Simulation summary

ωB97M-V//r2SCAN+rVV10 with a CCSD(T) cluster correction predicts that the etch step (*O)SiF3 + HF(g) → *OH + SiF4(g) (HF breaking the last Si-O back bond; once the site has reacted with 2 HF) on amorphous SiO2 with 4.1 OH per nm² (at a site where one Si atom starts bonded to F at 1.57, F at 1.57, F at 1.57, O at 1.59 Å, 1.45 nm² cell) (remark: not checked against measurements; a better way to the gas may need less; one patch of a glass that a learned potential made; one site of one small amorphous model; the surface is metastable, as it has a lower form) has a desorption energy of the gaseous product of 0.36 eV.

HSE06-D3(BJ)//r2SCAN+rVV10 predicts that the etch step (*Si)SiBr3 + Br(g) → *Si• + SiBr4(g) (Br• breaking the last Si-Si back bond) on Si(111):H with one H per top Si (A = 1.15 nm² per surface cell) (remark: not checked against measurements; its electronic state is in doubt) has a desorption energy of the gaseous product of 0.61 eV.

RPBE//r2SCAN+rVV10 gives the etch step (*Ge)(*GeH)(*Si)Si(OH) + HF(g) + HF(g) → (*Ge)(*GeH)SiF(OH) + *SiH + HF(g) (HF breaking the Si-Si back bond, with a second HF as the proton's relay) on dimerized Si<sub>0.5</sub>Ge<sub>0.5</sub>(100) with OH at the Si end and H at the Ge end of each dimer, on alternating sides of the row (Si site, nearest neighbors before the step: O 1.66 Å, Si 2.36 Å, Ge 2.40 Å, Ge 2.47 Å, bond broken: 2.36 Å, cell area: 1.22 nm²) (remark: not checked against measurements; a better way to the gas may need less; one random arrangement of the alloy) a desorption energy of the gaseous product of 0.21 eV.